Computed values

When an adlayer of CO on Ni(111) (0.85 nm² cell) is calculated with optB88-vdW//rev-vdW-DF2 (remark: not checked against measurements), the coverage-averaged adsorption energy at 1.2/nm², per adsorbate, negative when stable is -1.93 eV, the coverage-averaged adsorption energy at 4.7/nm², per adsorbate, negative when stable is -1.92 eV, the coverage-averaged adsorption energy at 7.1/nm², per adsorbate, negative when stable is -1.92 eV, the coverage-averaged adsorption energy at 9.4/nm², per adsorbate, negative when stable is -1.91 eV, the coverage-averaged adsorption energy at 11.8/nm², per adsorbate, negative when stable is -1.71 eV and the coverage-averaged adsorption energy at 14.2/nm², per adsorbate, negative when stable is -1.50 eV.
We ran ωB97M-V/C-PCM//B3LYP-D4 on the aqueous cleavage of the Si-O bond of SiF3-OSiH3 (a cluster model of SiO2) by water (helped by NH4⁺) (3 additional explicit water molecules, 1 M etchant, associative mechanism) (remark: this method missed its lab check) and found that its largest free energy barrier at 25 °C measured from the reactants or any preceding minimum is 52.3 kJ/mol and its log₁₀(k_TST/s⁻¹) per bond (25 °C, [etchant] = 1 M) is 3.6.
When a Hf atom (in a molecule with no bond to the surface; bonded to O and 11 C) of intact adsorbed Hf(MeCp)2Me(OMe) on amorphous SiO2 bearing 4.1 OH groups per square nanometer (at a coverage of 0.69/nm²) is calculated with PBEsol ΔSCF on r2SCAN+rVV10 geometries (remark: its lab check passed, but had no case like this; one small patch, and a learned potential made the glass; the surface is metastable, as it has a lower form; its calibration, in a metal, may not carry over; less sure for a transition metal in a compound), the Hf 4f7/2 BE (vs. E_vac of the adsorbate-free surface, one-point calibration to experiment) is 21.07 eV.
We ran ωB97M-V//ωB97X-D3(BJ) on the reaction BFBr2(g) + e⁻ → BFBr(g) + Br⁻(g) (remark: not checked against measurements) and found that its minimum energy thermochemically required for the reaction at 0 K is 1.09 eV.
We ran LAK ΔSCF on r2SCAN geometries on a Ga atom (with a share of the trapped electrons; neighbours O at 1.89, 1.91 and 2.02 Å; nearest metal Ga at 2.43 Å; 3.52 Å from the defect) at interstitial H (charge -1; as a hydroxyl; nearest metals Ga at 2.5 Å, In at 2.6 Å, Ga at 2.7 Å, Ga at 3.0 Å and Ga at 3.1 Å) in a-In-Ga-O (cation ratio In:Ga = 1:5) (remark: not checked against measurements; a learned potential made the glass; metals trap two of the electrons, and in HSE06 such forms are almost never as stable as charge +1; without the cell's charged background, about 0.2 eV higher per unit of positive charge) and found that its E_B(Ga 2p) − ⟨E_B(Ga 2p, defect-free film)⟩ is -0.72 eV.
When Ge–H bond scission by HF(aq) in the GeH(SiH3)(OH)–H cluster model of SiGe (3 additional explicit water molecules, 1 M etchant, associative mechanism) is calculated with PBE0-D3(BJ)/SMD//B3LYP-D4 (remark: this method missed its lab check; the change with temperature is unreliable; ωB97M-V's barriers for Ge and SiGe are far above those from measured etch rates), the log₁₀(k_TST/s⁻¹) per bond (80 °C, [etchant] = 1 M) is -6.1.
We ran harmonic transition-state theory on optB88-vdW//rev-vdW-DF2 on splitting of Al(CH3)3F* into co-products Al(CH3)2F* and CH3* on the (111) face of molybdenum (remark: the same calculation in rev-vdW-DF2 missed its lab check on barriers; no saddle, as the path falls straight to the products) and found that its log10 of the forward rate constant in s⁻¹ at 200 °C is 11.0, its log10 of the forward rate constant in s⁻¹ at 300 °C is 11.3, its log10 of the forward rate constant in s⁻¹ at 400 °C is 11.5 and its common logarithm of the rate constant of the back reaction in s⁻¹ per site, at 300 °C and unit coverages is -1.1.
We ran DFT-r2SCAN on Cl trapped at a vacancy of Au in AuAl2 (Fm-3m) (Cl next to 8 Al) and found that its minimum Cl-Al distance is 2.65 angstrom and its off-center displacement of Cl from the vacancy at the nearest ideal Au site is 0.30 angstrom.
When a Ga atom (bonded to 5 O; 3.54 Å from the defect) at interstitial H (charge -1; as a hydroxyl; nearest metals In at 2.5 Å, In at 2.6 Å, In at 2.6 Å, Ga at 2.9 Å and In at 3.0 Å) in amorphous In-Ga-Zn-O (In:Ga:Zn = 1:2:1) is calculated with LAK on r2SCAN geometries (remark: such values missed their lab check; a learned potential made the glass; it may ionize in a larger cell; metals trap two of the electrons, and in HSE06 such forms are almost never as stable as charge +1; includes a lasting rearrangement of the glass), the ⁷¹Ga quadrupolar coupling constant C_Q is -27.9 MHz.
When the cyclo[C(CH2CH3)CH2CHCHCHCH] surface species on ruthenium (0001) is calculated with r2SCAN+rVV10//rev-vdW-DF2 (remark: the same calculation in rev-vdW-DF2 missed its lab check), the formation energy relative to CH4(g) and H2(g) is 5.53 eV.
When the reaction Si-C + H2O → Si-OH + H-C of one molecule with one Si-C bond in amorphous silicon oxycarbide with 9% C and no H (modelled as Si42C10O64) (at one 1.98 Å bond picked for a low product, with the attacked Si bonded to 3 O and 1 C, and the leaving C to 4 Si at angles of 108°, 108° and 120° to the bond) is calculated with r2SCAN on r2SCAN+rVV10 geometries (remark: barely checked against measurements; the glass is a bond-switching model; probably about 0.2 eV too low, to judge by coupled cluster on molecules; the highest of 3 saddles; a higher saddle may lie on the way), the relative TS energy ΔE_TS (w.r.t. the gas-phase reactant and guest-free glass) is 0.74 eV.
When the initial uptake of HfCl4 with no inhibitor on Si(100)-(2×1), with one OH and one H on each dimer, and every OH on the same side of the row versus amorphous SiO2 with 4.1 OH per nm² (10 Pa precursor partial pressure) is calculated with transition-state theory on optB88-vdW//r2SCAN+rVV10 (no better than guessing on published processes) (remark: r2SCAN+rVV10 missed its lab check on sticking probabilities; first steps on ideal surfaces, not a film's selectivity; one patch of a glass that a learned potential made; the slab has a lower form; this approach missed its lab check on selectivity), the log10 of the uptake rate on hydroxylated Si over that on SiO2 (150 °C) is 0.0, the log10 of the uptake rate on hydroxylated Si over that on SiO2 (250 °C) is -0.1 and the log10 of the uptake rate on hydroxylated Si over that on SiO2 (350 °C) is -0.4.
We ran B2GP-PLYP-D3(BJ)//ωB97X-D3(BJ) on the gas-phase ion-pair formation e⁻ + MoCl4(PMe3) → MoCl3(PMe3)⁺ + Cl⁻ + e⁻ (remark: not checked against measurements) and found that its minimum energy thermochemically required for the reaction at 0 K is 6.37 eV.
When the [Ga(HO2)(H2O)5]2+ cation in aqueous media (octahedral, singlet, ligand bound by 1 O, protonated at O; ligand, in any protonation state: peroxide) is calculated with ωB97M-V/SMD//B3LYP-D4 with no outer waters, the Wiberg index of the gallium–oxygen bond to the ligand is 0.58, the Ga–O_w Wiberg bond index (min) is 0.36 and the maximum gallium–water bond order (Wiberg) is 0.39.
When an interstitial oxygen atom in Ta2N (P-31m) (ground-state configuration, O adjacent to 6 Ta and 2 N, for H2O reacting to give dissolved O and free H2) is calculated with DFT-r2SCAN (remark: not checked against measurements), the solution energy E_sol excluding zero-point energy is 0.71 eV and the heat of solution with zero-point correction is 0.48 eV.
When the 24 Zn atoms in amorphous In-Ga-Zn-O (In:Ga:Zn = 4:2:3) (sample 5, generated by quenching, no defect introduced) is calculated with DFT-r2SCAN (remark: such values missed their lab check; a learned potential made the glass), the mean absolute C_Q(⁶⁷Zn) (all sites) is 20.6 MHz, the average absolute nuclear quadrupole coupling constant (C_Q) of ⁶⁷Zn for the 19 sites with 4-fold oxygen coordination is 21.1 MHz and the average absolute nuclear quadrupole coupling constant (C_Q) of ⁶⁷Zn for the 5 sites with 5-fold oxygen coordination is 19.0 MHz.